rVV10 run on Mo2Se3Te (C2/m, no. 12) (remark: without LO-TO splitting) finished: highest optical phonon frequency at Γ = 316 cm^-1
DFT-PBEsol run on In2AgCa3 (P4/mmm, no. 123) (remark: without LO-TO splitting) finished: highest optical phonon frequency at Γ = 188 cm^-1
DFT-PBEsol run on YSbS3 (P21/m, no. 11) (remark: without LO-TO splitting) finished: highest optical phonon frequency at Γ = 326 cm^-1
DFT-PBEsol run on Zn4Ag3Pt (P4/mmm, no. 123) (remark: without LO-TO splitting) finished: highest optical phonon frequency at Γ = 198 cm^-1
rVV10 run on MnTa2F12 (P-1) (remark: without LO-TO splitting) finished: highest optical phonon frequency at Γ = 695 cm^-1
PET-MAD-S 1.6 (machine-learned potential) run on MoNbSi (Pnma, no. 62) (remark: without LO-TO splitting) finished: highest optical phonon frequency at Γ = 417 cm^-1
PET-OMAD-S (machine-learned potential) run on AuRh2Zr2 (P4/mbm, no. 127) (remark: without LO-TO splitting) finished: highest optical phonon frequency at Γ = 234 cm^-1
DFT-PBEsol run on Mo3V3Sb2 (R32, no. 155) (remark: without LO-TO splitting) finished: highest optical phonon frequency at Γ = 268 cm^-1